amorphous InGaZnO4 (cooled at 270 K/ps), In atom (bonded to 6 O; 3.28 Å from the defect) at an O vacancy holding two H (charge +2; as one H on metal and a hydroxyl; the missing O was bonded to 1 In, 1 Ga and 2 Zn; nearest metals Ga at 1.8 Å, Zn at 2.1 Å, In at 2.3 Å, Zn at 2.5 Å and Zn at 3.3 Å) | DFT (r2SCAN) (remark: such values missed their lab check, which had only other elements; a learned potential made the glass) | ¹¹⁵In quadrupolar coupling constant C_Q: -149 MHz | asymmetry parameter η of the electric field gradient tensor: 0.37